Computed values

rev-vdW-DF2 predicts that the band of the bend of NH bonded to three Al (the 3rd highest in wavenumber of 3 such; 2 modes per cell) at the reacting site after the step O-H* + MoO2Cl2 → O-MoO2Cl* + HCl on AlN(101̄0) with OH and H coadsorbed one per site on all first-layer Al and N atoms respectively (0.9 nm² cell) (remark: not checked against measurements; the product may have lower forms) has a surface-normal component of the infrared intensity per cell of 39 km/mol.